Calculated properties

intermetallic Fe6PdNi [P4/mmm], ε_biax = -3% in the (001) plane by PBEsol => lattice parameter along the a axis 3.773 Å, lattice parameter c 6.580 Å, volumetric mass density 8.869 g/cm3, avg. NN distance rNN 2.473 Å, shortest Pd–neighbor distance in the first coordination shell 2.566 Å, distance from Pd to its farthest first-shell neighbor 3.290 Å